Simulation summary

PBEsol on r2SCAN+rVV10 geometries predicts that rutile TiO2 with 2 Sc for Ti and 1 O vacancy in 8 formula units (lowest arrangement found, (001) film at 0% biaxial strain, space group Imm2, the ideal rutile cell's axes a ≤ b) (remark: this method missed its lab check) has an a-axis high-frequency permittivity ε_∞ of 5.77, a high-frequency dielectric constant along b of 5.77 and an ε_∞ (E ∥ c) of 6.44.
transition-state theory on PBE0-D3(BJ) gives the gas-phase reaction ZnH(NEt2) → Zn + HNEt2 (remark: not checked against measurements) a log10[k∞(200 °C)/s⁻¹] of -13.7, a log10[k∞(300 °C)/s⁻¹] of -8.9 and a log10[k∞(400 °C)/s⁻¹] of -5.6.
PBE0-D3(BJ)//ωB97X-D3(BJ) gives the ligand redistribution BCl3(g) + BH3(g) → BHCl2(g) + BH2Cl(g) (remark: not checked against measurements) a H(products) − H(reactants) at 298 K of -26.9 kJ mol⁻¹.
transition-state theory on r2SCAN+rVV10 gives the reaction [C6H5S]* + Ru(tmm)(CO)3 → [C6H5S]Ru(tmm)(CO)2* + CO (Ru(tmm)(CO)3 = tricarbonyl(trimethylenemethane)ruthenium) at a full inhibitor layer of benzenethiol (bound by PhSH + NH2* → C6H5S* + NH3; 3.4 per nm²) on amorphous Si3N4 film surface with NH2 and NH site densities of 4.3 and 4.3 nm⁻², respectively (1.16 nm² surface unit cell, gas-phase pressure of 10 Pa) (remark: not checked against measurements; a higher saddle may lie on the way; an unconfirmed saddle; its edge-sharing tetrahedra may be unusually reactive; one patch of a glass that a learned potential made; the slab has a lower form; with estimated vibrations) a lg(r_net / s⁻¹) per site, competing pathways excluded, T = 150 °C of -32.1, a lg(r_net / s⁻¹) per site, competing pathways excluded, T = 250 °C of -26.0 and a lg(r_net / s⁻¹) per site, competing pathways excluded, T = 350 °C of -21.9.
r²SCAN predicts that an In atom (bonded to 5 O; 3.72 Å from the defect) at an O vacancy holding one H (charge -1; as H on metal; the missing O was bonded to 1 Ga and 3 Zn; nearest metals Zn at 1.8 Å, Zn at 1.9 Å, Zn at 2.0 Å, Ga at 3.0 Å and In at 3.3 Å) in InGaZnO4 in the amorphous phase (remark: not checked against measurements; a learned potential made the glass; it may ionize in a larger cell; metals trap two of the electrons, and in HSE06 such forms are almost never as stable as charge +1; without the cell's charged background, about 0.2 eV higher per unit of positive charge; with the core hole its sign may differ) has a ΔE_B(In 1s, initial state) with respect to the pristine-film In average of 0.29 eV and a ΔE_B(In 1s, initial state) with respect to the same site in the defect-free cell of -0.02 eV.
a collision-limit estimate on PBE0-D3(BJ) with Lindemann falloff predicts that the gas-phase reaction BH2OC(CF3)(CHC(CF3)(O)) → BHOC(CF3)(CHC(CF3)(O)) + H (remark: not checked against measurements) has a common logarithm of an upper bound to k in s⁻¹ at 300 °C, N2 bath gas at 100 Pa of 0.4.
PBEsol gives silicon-doped zinc blende Al0.67Sc0.33N, 6.25% of cation sites, with vacancy compensation on 2.08% of cation sites (zero external stress, random alloy modelled by one Al28Sc16Si3N48 SQS) (remark: the same calculation in HSE06 missed its lab check) a calculated bandgap (counting any defect levels) of 1.85 eV.
r2SCAN ΔSCF predicts that an In atom (with a share of the trapped electrons; neighbours O at 2.05, 2.10 and 2.15 Å; nearest metal In at 2.81 Å; 3.07 Å from the defect) at interstitial H (charge -1; as a hydroxyl; nearest metals In at 2.6 Å, In at 2.6 Å, Ga at 2.7 Å, Zn at 2.8 Å and In at 3.1 Å) in amorphous In-Ga-Zn oxide (In:Ga:Zn = 3:1:2) (remark: not checked against measurements; a learned potential made the glass; it may ionize in a larger cell; metals trap two of the electrons, and in HSE06 such forms are almost never as stable as charge +1; without the cell's charged background, about 0.2 eV higher per unit of positive charge) has an In 3d BE shift vs. mean In BE of the defect-free film of -0.55 eV.
ωB97M-V//ωB97X-D3(BJ) gives dissociative electron ionisation of an isolated SBr molecule into S⁺, neutral Br and 2 outgoing electrons (remark: not checked against measurements) a thermochemical onset at 0 K of 12.88 eV.
r2SCAN on r2SCAN+rVV10 geometries predicts that a C atom (bonded to H, O and C, and to 2 Mo of the surface) of intact adsorbed butanal on pristine Mo(110) (surface concentration Γ = 0.89 nm⁻²) has an atoms-in-molecules (AIM) charge on C in the ground state of 0.09 e, a final-state partial charge on C from Bader analysis, including the charge of the core hole of -0.71 e and a Bader electrons gained by the adsorbate upon core-hole creation (overestimates the charge transfer) of 0.72.
PBEsol ΔSCF on HSE06 geometries predicts that an N atom (bonded to 3 Si at 1.73 to 1.80 Å; 6.7 Å into the amorphous Si3N4 from the interface) in a stack of SiO2 on Si3N4 (remark: atoms' shifts narrowly missed their lab check; one small model of the interface) has a N 1s CLS vs. mean BE inside a-Si3N4 of 0.15 eV, an initial-state contribution to the N 1s core-level shift relative to the mean line inside the amorphous Si3N4 of 0.17 eV and a final-state (relaxation) component of the N 1s chemical shift referenced to the mean peak position inside the amorphous Si3N4 of -0.02 eV.
ωB97M-V/C-PCM//B3LYP-D4 gives the aq. reaction producing TeBr(GeH3) + GeH2Br(OH) from Br2 + Te(GeH3)(GeH2OH) (1 M undissociated species in pure water, implicit solvent only) (remark: checked against only a few measurements) a reaction Gibbs energy Δ_rG at 25 °C of -139.1 kJ mol⁻¹.
PBEsol predicts that KTaO3 crystallized in a perovskite lattice ((001) thin film, -2% in-plane biaxial strain, P4mm, pseudocubic setting with a ≤ b, single domain, clamped cell, 0 K) (remark: the same calculation in r2SCAN+rVV10 missed its lab check; the cell is polar, so this may be a frozen ferroelectric's response; the soft mode is very sensitive to the pseudopotentials) has a large-signal out-of-plane permittivity over ±1 MV/cm of 27.8, an out-of-plane induced polarization at 1 MV/cm (stiffer sense) of 2.20 μC/cm² and an electrostatic energy density stored at 1 MV/cm in the dielectrically stiffer direction along the film normal of 1.07 J/cm³.
LAK on r2SCAN geometries gives an O atom (bonded to 3 Ga at 1.89 to 1.94 Å) in In-Ga-O in the amorphous phase (In:Ga at. ratio 1:1) (undefected host, quenched structure no. 1) (remark: such values missed their lab check; a learned potential made the glass) a ¹⁷O quadrupolar coupling constant C_Q of 6.36 MHz.
PBEsol predicts that the (-201) twin boundary in monoclinic HfO2 (remark: not checked against measurements) has a work of separation of the interface of 1.87 J m⁻².
PBEsol predicts that the amorphous phase of Mo5Si3 (formed by rapid cooling of the melt) (remark: a learned potential made the glass) has a dens. of 8.05 g cm⁻³ and a volume change from the I4/mcm crystal with as many atoms (uncertain by 0.5 points or more) of 3.8 %.
PBEsol predicts that zinc blende GaN co-doped with 8.33% Zn and 8.33% Ti on the cation sites (zero external stress, random alloy modelled by one Ga40Zn4Ti4N48 SQS) (remark: the same calculation in HSE06 missed its lab check) has a calculated bandgap (counting any defect levels) of 1.47 eV.
LDA predicts that TiO2 in the rutile structure ((110) film at +2% biaxial strain, space group Ima2, the ideal rutile cell's axes a ≤ b) (remark: not checked against measurements; functionals disagree on how polar it is; the cell is polar, so this may be a frozen ferroelectric's response; undoped rutile TiO2 comes out much too soft) has a polarization P from ionic displacements and formal charges of 3.0 μC/cm².
r2SCAN+rVV10 gives an F atom (bonded to W, and to Al of the surface; F-W 2.09 Å, F-surface Al 1.80 Å) of intact adsorbed WF6 on bare (0001) surface of α-Al2O3 (surface concentration Γ = 0.73 nm⁻²) (remark: partly dissociated, with a bond stretched by over 18%; at best metastable, as a reacted form is lower; a bond of the surface opens) a height relative to the topmost heavy atom of the surface before adsorption of 2.0 angstrom.
binary-encounter-Bethe (BEB) theory on Hartree-Fock orbitals with an ωB97M-V threshold predicts that gaseous TiHCl (name: chlorohydridotitanium) (remark: not checked against measurements; Hartree-Fock's electronic state may differ from DFT's) has a total ionisation cross section σ_ion for 10 eV electrons of 0.167 Å², a total ionisation cross section σ_ion for 12 eV electrons of 0.490 Å², a total ionisation cross section σ_ion for 15 eV electrons of 1.79 Å², a total ionisation cross section σ_ion for 20 eV electrons of 3.72 Å², a total ionisation cross section σ_ion for 30 eV electrons of 5.89 Å² and a total ionisation cross section σ_ion for 50 eV electrons of 7.39 Å².
LDA predicts that Pca2₁ Hf0.5Zr0.5O2 with In on 12.5% and Nb on 12.5% of the cation sites (σ = 0, Hf12Zr12In4Nb4O64 SQS (one configuration), monodomain, direction 1 = longest axis, direction 3 = +P defined from the fluorite structure) (remark: not checked against measurements) has a stiffness tensor element c44 of 86 GPa, a stiffness tensor element c55 of 87 GPa and a stiffness tensor element c66 of 125 GPa.
HSE06 on r2SCAN geometries gives a Ga atom (neighbours O at 1.78, 1.85, 1.89 and 1.89 Å; nearest metal Zn at 3.06 Å; 3.43 Å from the defect) at an O vacancy holding one H (charge 0; as H on metal; the missing O was bonded to 2 Ga and 2 Zn; nearest metals Zn at 1.8 Å, Zn at 2.2 Å, Ga at 2.7 Å, Ga at 3.1 Å and Ga at 3.4 Å) in amorphous In-Ga-Zn oxide (In:Ga:Zn = 1:3:6) (remark: not checked against measurements; a learned potential made the glass; this method's Ga and In couplings were 30 to 70% too small in two measured radicals; the isotropic part lacks core polarization; this form is never the stable one in HSE06) a ⁶⁹Ga isotropic hyperfine coupling constant of 46.9 MHz, a principal ⁶⁹Ga hyperfine coupling constant of smallest magnitude of 44.7 MHz, a principal value of A(⁶⁹Ga) with the second-largest magnitude of 45.2 MHz and a principal ⁶⁹Ga HFCC (largest in magnitude) of 50.8 MHz.
r²SCAN predicts that the Zr vacancy at the I2 stacking fault on (0001) in Zr [P63/mmc] has a relaxation volume far from the fault of -9.7 Å³.
r2SCAN+rVV10 predicts that Pca2₁ Hf0.5Zr0.5O2 with an uncompensated oxygen-vacancy concentration of 1.56% of the O sublattice ((111) film, in-plane biaxial strain -2%, a single quasi-random Hf16Zr16O63 configuration) has a unit-cell volume per cation site of 32.67 Å³, an average anion off-centering along the polar direction, relative to the fluorite sites of 0.308 angstrom and an average in-plane stress (positive = tensile, negative = compressive) of -8.5 GPa.